DFT results

Formula & Symmetry & Case & Functional & Remark & Result \\
\hline
monoclinic HfO2 & - & complex formed by Al on the Hf site and the Li interstitial, charge +1, spin 1/2, about C1 symmetry, nucleus: O with 3 Hf at 2.09 to 2.17 Å and 1 O at 2.17 Å, 2.17 Å from the atom with the most spin & hybrid DFT (HSE06) & - & isotropic ¹⁷O hyperfine coupling a -71.9 MHz; axial ¹⁷O hyperfine coupling b (A∥ = a + 2b) -73.2 MHz; quadrupole coupling eQVzz/h of ¹⁷O -6.29 MHz; field-gradient asymmetry η 0.23; net spin on the atom (in its Voronoi cell) 0.442 electrons; net s spin on the atom (in its PAW sphere) 0.012 electrons \\
rutile (TiO2) & - & Ru on the Ti site, charge 0, spin 1, about D2h symmetry, nucleus: O with 3 Ti at 1.91 to 1.99 Å, 5.39 Å from the atom with the most spin, mean of 4 alike & DD-PBE0 on HSE06 geometries & - & isotropic ¹⁷O hyperfine coupling a -0.22 MHz; axial ¹⁷O hyperfine coupling b (A∥ = a + 2b) -0.27 MHz; net spin on the atom (in its Voronoi cell) 0.003 electrons \\
alpha-Al2O3 & R-3c & Ru on Al's site, charge +1, spin 1, about C1 symmetry, nucleus: O with 3 Al at 1.86 to 2.02 Å and 1 Ru at 1.95 Å, 1.95 Å from the atom with the most spin & hybrid DFT (HSE06) & - & isotropic ¹⁷O hyperfine coupling a -2.72 MHz; axial ¹⁷O hyperfine coupling b (A∥ = a + 2b) 4.04 MHz; net spin on the atom (in its Voronoi cell) 0.080 electrons; net s spin on the atom (in its PAW sphere) 0.001 electrons; net p spin on the atom (in its PAW sphere) 0.052 electrons \\
β-Ga2O3 & C2/m & Be on Ga's site next to In on Ga's site, charge +1, spin 1, on the Ga site with 4 O at a mean 1.84 Å and the Ga site with 6 O at a mean 2.00 Å, about C1 symmetry, nucleus: O with 1 Be at 1.76 Å, 1 Ga at 2.16 Å and 1 In at 2.26 Å, with the most spin & r2SCAN on HSE06 geometries & in a test radical the isotropic part was over 25% off the all-electron value & isotropic ¹⁷O hyperfine coupling a -51.1 MHz; axial ¹⁷O hyperfine coupling b (A∥ = a + 2b) -58.0 MHz \\
monoclinic ZrO2 & - & complex formed by Ca on the Zr site and Ti on the Zr site, charge -1, spin 1/2, about C1 symmetry, nucleus: O with 1 Ti at 1.86 Å, 1 Zr at 2.14 Å and 1 Ca at 2.56 Å, 2.17 Å from the atom with the most spin & PBEsol on HSE06 geometries & this charge is never the stable one & isotropic ¹⁷O hyperfine coupling a -33.2 MHz; axial ¹⁷O hyperfine coupling b (A∥ = a + 2b) -55.7 MHz; quadrupole coupling eQVzz/h of ¹⁷O -5.40 MHz; net spin on the atom (in its Voronoi cell) 0.367 electrons \\
MgO & - & complex formed by N on the O site and the H interstitial, charge +1, spin 1/2, about Cs symmetry, nucleus: O with 6 Mg at 2.07 to 2.16 Å, 2.93 Å from the atom with the most spin, mean of 2 alike & PBEsol on HSE06 geometries & - & isotropic ¹⁷O hyperfine coupling a -4.69 MHz; axial ¹⁷O hyperfine coupling b (A∥ = a + 2b) -12.4 MHz; quadrupole coupling eQVzz/h of ¹⁷O -1.29 MHz; net spin on the atom (in its Voronoi cell) 0.078 electrons \\
zircon-type ZrSiO4 & - & complex formed by La on the Zr site and a vacancy on the O sublattice, charge 0, spin 1/2, about Cs symmetry, nucleus: O with 1 Si at 1.61 Å and 2 Zr at 2.22 to 2.26 Å, 1.61 Å from the atom with the most spin & r2SCAN on HSE06 geometries & this charge is never the stable one; in a test radical the isotropic part was over 25% off the all-electron value & isotropic ¹⁷O hyperfine coupling a -58.0 MHz; axial ¹⁷O hyperfine coupling b (A∥ = a + 2b) -14.4 MHz \\
alpha-quartz GeO2 & P3121 & Mg on Ge's site, charge -1, spin 1/2, about C2 symmetry, nucleus: O with 1 Ge at 1.74 Å and 1 Mg at 1.96 Å, with the most spin, mean of 2 alike & hybrid DFT (HSE06) & - & isotropic ¹⁷O hyperfine coupling a -38.6 MHz; axial ¹⁷O hyperfine coupling b (A∥ = a + 2b) -75.4 MHz; quadrupole coupling eQVzz/h of ¹⁷O 8.18 MHz; field-gradient asymmetry η 0.55; net spin on the atom (in its Voronoi cell) 0.486 electrons; net s spin on the atom (in its PAW sphere) 0.008 electrons \\
InGaZnO4 & P2/m & Tc on the Ga site, Ga and Zn ordered in rows, charge 0, spin 2, about Cs symmetry, nucleus: O with 2 Zn at 1.94 to 1.95 Å, 1 Ga at 2.02 Å and 1 Tc at 2.20 Å, 2.2 Å from the atom with the most spin & hybrid DFT (HSE06) & - & isotropic ¹⁷O hyperfine coupling a -22.0 MHz; axial ¹⁷O hyperfine coupling b (A∥ = a + 2b) -2.55 MHz; quadrupole coupling eQVzz/h of ¹⁷O 0.50 MHz; field-gradient asymmetry η 0.02; net spin on the atom (in its Voronoi cell) 0.154 electrons; net s spin on the atom (in its PAW sphere) 0.010 electrons \\
tetragonal SrTiO3 & I4/mcm & Os on Ti's site, charge -1, spin 1/2, about C4h symmetry, nucleus: O with 1 Ti at 1.85 Å, 1 Os at 2.02 Å and 4 Sr at 2.77 to 2.80 Å, 2.02 Å from the atom with the most spin, mean of 2 alike & hybrid DFT (HSE06) & some of the distortion may be the host's own & isotropic ¹⁷O hyperfine coupling a -0.68 MHz; axial ¹⁷O hyperfine coupling b (A∥ = a + 2b) 0.91 MHz; quadrupole coupling eQVzz/h of ¹⁷O -2.91 MHz; field-gradient asymmetry η 0.00; net spin on the atom (in its Voronoi cell) 0.008 electrons; net p spin on the atom (in its PAW sphere) 0.006 electrons \\
HfZrO4 & Pc & Ta on Hf's site, polar orthorhombic phase, Hf and Zr in alternate (001) planes, charge -1, spin 1, about C1 symmetry, nucleus: O with 2 Zr at 2.12 to 2.25 Å, 1 Hf at 2.16 Å and 1 Ta at 2.17 Å, 2.17 Å from the atom with the most spin & DD-PBE0 on HSE06 geometries & - & isotropic ¹⁷O hyperfine coupling a 0.37 MHz; axial ¹⁷O hyperfine coupling b (A∥ = a + 2b) 2.19 MHz; quadrupole coupling eQVzz/h of ¹⁷O -1.69 MHz; net spin on the atom (in its Voronoi cell) 0.078 electrons \\
alpha-quartz SiO2 & - & complex formed by Sn on the Si site and Zr on the Si site, charge +1, spin 1/2, about C1 symmetry, nucleus: O with 1 Si at 1.62 Å and 1 Zr at 1.93 Å, 2.57 Å from the atom with the most spin & DD-PBE0 on HSE06 geometries & - & isotropic ¹⁷O hyperfine coupling a -12.6 MHz; axial ¹⁷O hyperfine coupling b (A∥ = a + 2b) -4.90 MHz; quadrupole coupling eQVzz/h of ¹⁷O -2.91 MHz; net spin on the atom (in its Voronoi cell) 0.025 electrons \\
hexagonal La2O3 & P-3m1 & N on O's site next to N on O's site, charge -1, spin 1/2, on the O site with 6 La at a mean 2.73 Å and the O site with 4 La at a mean 2.39 Å, about Cs symmetry, nucleus: O with 4 La at 2.37 to 2.45 Å, 3.07 Å from the atom with the most spin & DD-PBE0 on HSE06 geometries & this charge is never the stable one & isotropic ¹⁷O hyperfine coupling a -3.11 MHz; axial ¹⁷O hyperfine coupling b (A∥ = a + 2b) -3.11 MHz; quadrupole coupling eQVzz/h of ¹⁷O -0.55 MHz; net spin on the atom (in its Voronoi cell) 0.020 electrons \\
wurtzite ZnO & P63mc & S on O's site next to a vacancy of O, charge +1, spin 1/2, about Cs symmetry, nucleus: O with 4 Zn at 1.93 to 1.99 Å, 3.49 Å from the atom with the most spin, mean of 2 alike & DD-PBE0 on HSE06 geometries & this charge is never the stable one & isotropic ¹⁷O hyperfine coupling a -21.3 MHz; axial ¹⁷O hyperfine coupling b (A∥ = a + 2b) -5.48 MHz; quadrupole coupling eQVzz/h of ¹⁷O -0.93 MHz; net spin on the atom (in its Voronoi cell) 0.036 electrons \\
rutile SnO2 & P42/mnm & Cr on Sn's site, charge 0, spin 1, about D2h symmetry, nucleus: O with 3 Sn at 2.05 to 2.06 Å, 3.63 Å from the atom with the most spin, mean of 4 alike & PBEsol on HSE06 geometries & - & isotropic ¹⁷O hyperfine coupling a -0.29 MHz; axial ¹⁷O hyperfine coupling b (A∥ = a + 2b) -0.11 MHz; quadrupole coupling eQVzz/h of ¹⁷O 6.60 MHz; net spin on the atom (in its Voronoi cell) 0.000 electrons \\